Calculated properties

At the r²SCAN level, the (112) facet of Al8Cu4Ag3CsTe16 (I-4) shows a surface energy of 0.19 J m⁻².
At the r²SCAN+rVV10 level, the (010) facet of SnZnCu2Te3Se (Cm) shows a surface energy of 0.51 J m⁻².
According to r²SCAN, the (20-1) facet of Ga3Ni7 (C2/m) has a surface energy of 1.98 J m⁻².
According to r²SCAN, the (103) facet of AlAg3 (P4/nmm) has a surface energy of 0.87 J m⁻².
According to r²SCAN+rVV10, the (10-11) facet of Ga3RuZr2 (P63/mmc) has a surface energy of 2.01 J m⁻².
According to r²SCAN, the (21-30) surface of NiAs-type MnSb (P63/mmc) has a surface energy of 0.90 J m⁻².
According to r²SCAN, the (201) surface of ScNiSi (Pnma) (no spin) has a surface energy of 1.83 J m⁻².
According to r²SCAN+rVV10, the (001) facet of AgAsF7 (Pnma) has a surface energy of 0.30 J m⁻².